NbNaOF4 [C2, no. 5] by G0W0@r²SCAN -> minimum direct gap from r²SCAN-based G₀W₀ 7.53 eV, difference between the direct and fundamental band gaps (G0W0 from r2SCAN) 0.00 eV
Ag2FeGaTe4 [P-4m2] by r²SCAN+rVV10 -> mass per unit volume 5.98 g cm⁻³, E_coh per atom 3.18 eV per atom
PbSnF4 [R-3m] by r²SCAN -> mass per unit volume 6.59 g cm⁻³, E_coh per atom 4.01 eV per atom [expt.: PbSnF4 (tetragonal, P4/nmm): density 6.57 g/cm³ (X-ray density)]
monoclinic CrS by r²SCAN -> CBM effective mass 0.44 m₀
ScLiH [P4/nmm, no. 129] by r²SCAN -> mass per unit volume 1.87 g cm⁻³, energy relative to the most stable decomposition products 62 meV atom⁻¹, E_coh per atom 2.96 eV per atom, DOS at EF 0.36 per eV per atom
elpasolite ScNaK2F6 by r²SCAN, of the electrons alone, at long wavelengths -> n 1.425, birefringence 0.000
CsCrH3 [I4/mcm] by r²SCAN+rVV10 -> V/N 15.9 Å^3/atom
Ga2In3NiY3 [P-62m, no. 189] by r²SCAN -> V/N 21.5 Å^3/atom
Mg2CaSb2 [P-3m1, no. 164] by rev-vdW-DF2 -> E_f -0.76 eV per atom
Hg2BaK [Fm-3m, no. 225] by GGA-PBE -> V/N 36.7 Å^3/atom
PdLaSi3 [Cmmm, no. 65] by r²SCAN+rVV10 -> mass per unit volume 5.69 g cm⁻³, E_coh per atom 5.30 eV per atom, DOS at EF 0.269 per eV per atom
CsICl [I4/mmm, no. 139] by r²SCAN+rVV10 -> net magnetization 0.00 μB per atom
GeAs [I4mm, no. 107] by phonons alone in PBEsol, at 300 K -> electronic mean free path ℓ at T = 300 K 12.9 nm
Be2MgAs2 [P-3m1, no. 164] by QSGW -> calculated bandgap 1.66 eV
WSr3O4F4 [P-43m, no. 215] by r²SCAN -> net magnetization 0.00 μB per atom
PtBiBr [P4/nmm, no. 129] by PBEsol with the coupling to phonons -> linear specific heat coefficient 3.69 mJ/(mol K²)